We ran rev-vdW-DF2 on an ordered monolayer of the phosphonic acid C12H27O3P (R-PO(OH)2 → RPO3H* + ½ H2, R = dodecyl) on bare W(110) (4.72 molecules per nm², 1 per cell) (remark: this kind of calculation missed its lab check; such changes were mostly too negative) and found that its WF shift vs. uncoated substrate is -3.13 eV.

When an ordered monolayer of the amine C6H7N (R-NH2 → RNH2*, R = phenyl) on bare (0001) surface of α-Al2O3 (coverage 5.11 molecules nm⁻², 2 per surface cell) is calculated with r²SCAN+rVV10 on rev-vdW-DF2 geometries (remark: this kind of calculation missed its lab check; such changes were mostly too negative), the work function shift relative to the uncoated surface, from the vacuum potential step in the absence of band bending is -3.21 eV.

We ran rev-vdW-DF2 on an ordered monolayer of the phosphonic acid C8H19O3P (R-PO(OH)2 → RPO3H* + ½ H2, R = octyl) on bare Mo(110) substrate (coverage 4.09 molecules nm⁻², 2 per surface cell) (remark: this kind of calculation missed its lab check; such changes were mostly too negative) and found that its WF shift vs. uncoated substrate is -2.41 eV.

We ran r²SCAN+rVV10 on rev-vdW-DF2 geometries on an ordered monolayer of the amine C12H27N (R-NH2 → RNH2*, R = dodecyl) on clean (-111) surface of monoclinic HfO2 (coverage 4.58 molecules nm⁻², 2 per surface cell) (remark: this kind of calculation missed its lab check; such changes were mostly too negative) and found that its work function shift relative to the uncoated surface, from the vacuum potential step in the absence of band bending is -2.73 eV.

When an ordered monolayer of the phosphonic acid C18H39O3P (R-PO(OH)2 → RPO3H* + ½ H2, R = octadecyl) on bare Cu(111) (3.64 molecules per nm², 1 per cell) is calculated with r²SCAN+rVV10 on rev-vdW-DF2 geometries (remark: this kind of calculation missed its lab check; such changes were mostly too negative), the WF shift vs. uncoated substrate is -0.99 eV.

We ran optB88-vdW on rev-vdW-DF2 geometries on an ordered monolayer of the alcohol C18H38O (R-OH → RO* + H*, R = octadecyl, H* on a surface anion) on bare monoclinic WO3(001) (1.84 molecules per nm², 1 per cell) (remark: this kind of calculation missed its lab check; such changes were mostly too negative; protons moved, so the layer isn't quite the equation's product) and found that its work function shift relative to the uncoated surface, from the vacuum potential step in the absence of band bending is -1.19 eV.

We ran optB88-vdW on rev-vdW-DF2 geometries on an ordered monolayer of the thiol C11H24S (R-SH → RS* + H*, R = undecyl, H* on a surface anion) on bare monoclinic ZrO2(-111) (4.51 molecules per nm², 2 per cell) (remark: this kind of calculation missed its lab check; such changes were mostly too negative; protons moved, so the layer isn't quite the equation's product) and found that its work function shift relative to the uncoated surface, from the vacuum potential step in the absence of band bending is -0.66 eV.

We ran rev-vdW-DF2 on an ordered monolayer of the thiol C11H24S (R-SH → RS* + ½ H2, R = undecyl) on bare Au(111) substrate (coverage 5.49 molecules nm⁻², 2 per surface cell) (remark: this kind of calculation missed its lab check; without the metal adatoms that real thiolates bind; such changes were mostly too negative; without the herringbone reconstruction) and found that its WF shift vs. uncoated substrate is -1.51 eV.

When an ordered monolayer of the thiol C11H24OS (R-SH → RS* + ½ H2, R = 11-hydroxyundecyl) on unmodified TiN (100) surface (coverage 3.74 molecules nm⁻², 1 per surface cell) is calculated with r²SCAN+rVV10 on rev-vdW-DF2 geometries (remark: this kind of calculation missed its lab check; such changes were mostly too negative), the WF shift vs. uncoated substrate is 0.98 eV.

When an ordered monolayer of the thiol C2H6S (R-SH → RS* + H*, R = ethyl, H* on a surface anion) on bare anatase TiO2(101) (2.58 molecules per nm², 1 per cell) is calculated with r²SCAN+rVV10 on rev-vdW-DF2 geometries (remark: this kind of calculation missed its lab check; such changes were mostly too negative; protons moved, so the layer isn't quite the equation's product), the work function shift relative to the uncoated surface, from the vacuum potential step in the absence of band bending is -1.35 eV.

When an ordered monolayer of the thiol C18H38S (R-SH → RS* + H*, R = octadecyl, H* on a surface anion) on unmodified GaN (10-10) surface (coverage 3.04 molecules nm⁻², 1 per surface cell) is calculated with optB88-vdW on rev-vdW-DF2 geometries (remark: this kind of calculation missed its lab check; such changes were mostly too negative), the work function shift relative to the uncoated surface, from the vacuum potential step in the absence of band bending is -0.21 eV.

We ran rev-vdW-DF2 on an ordered monolayer of the phosphonic acid C4H11O3P (R-PO(OH)2 → RPO3H* + ½ H2, R = butyl) on bare Ru(0001) substrate (coverage 4.54 molecules nm⁻², 2 per surface cell) (remark: this kind of calculation missed its lab check; such changes were mostly too negative) and found that its WF shift vs. uncoated substrate is -2.74 eV.

When an ordered monolayer of the phosphonic acid C12H27O3P (R-PO(OH)2 → RPO3H* + H*, R = dodecyl, H* on a surface anion) on bare wurtzite ZnO(10-10) (2.98 molecules per nm², 1 per cell) is calculated with r²SCAN+rVV10 on rev-vdW-DF2 geometries (remark: this kind of calculation missed its lab check; such changes were mostly too negative; protons moved, so the layer isn't quite the equation's product), the work function shift relative to the uncoated surface, from the vacuum potential step in the absence of band bending is 0.33 eV.

We ran optB88-vdW on rev-vdW-DF2 geometries on an ordered monolayer of the alkyne C8H6 (Si-H* + R-C≡CH → Si-CH=CHR*, R = phenyl) on H-passivated Si(111) surface with one H per top-layer Si (coverage 3.13 molecules nm⁻², 2 per surface cell) (remark: this kind of calculation missed its lab check; such changes were mostly too negative) and found that its work function shift relative to the uncoated surface, from the vacuum potential step in the absence of band bending is -0.81 eV.

We ran r²SCAN+rVV10 on rev-vdW-DF2 geometries on an ordered monolayer of the phosphonic acid C11H25O3P (R-PO(OH)2 → RPO3H* + H*, R = undecyl, H* on a surface anion) on unmodified Cu2O (111) surface (coverage 4.84 molecules nm⁻², 3 per surface cell) (remark: this kind of calculation missed its lab check; such changes were mostly too negative; a non-stoichiometric surface may be more stable; not every molecule is bonded to the surface; protons moved, so the layer isn't quite the equation's product; includes a rearrangement of the surface) and found that its work function shift relative to the uncoated surface, from the vacuum potential step in the absence of band bending is -1.05 eV.

We ran BEEF-vdW on rev-vdW-DF2 geometries on an ordered monolayer of the silanetriol C11H26O3Si (O-H* + R-Si(OH)3 → O-Si(OH)2R* + H2O, R = undecyl) on α-SiO2(0001) (quartz) bearing 9.7 geminal Si-OH groups per nm² (coverage 4.87 molecules nm⁻², 1 per surface cell) (remark: this kind of calculation missed its lab check; such changes were mostly too negative; the silanes aren't cross-linked; includes a rearrangement of the surface) and found that its work function shift relative to the uncoated surface, from the vacuum potential step in the absence of band bending is -1.33 eV.

When an ordered monolayer of the amine C6H7N (R-NH2 → RNH2*, R = phenyl) on bare Co(0001) substrate (coverage 3.81 molecules nm⁻², 2 per surface cell) is calculated with r²SCAN+rVV10 on rev-vdW-DF2 geometries (remark: this kind of calculation missed its lab check; such changes were mostly too negative), the WF shift vs. uncoated substrate is -2.18 eV.